First-principles data

SevenNet-l3i5 (machine-learned potential) predicts that Ga5BiAl2O12 [No. 146] (remark: doubtful: the cell and its end members may not have kept one structure) has a mixing energy relative to Bi3AlO6 and Ga3AlO6 in the R3 structure of 56.24 meV per atom.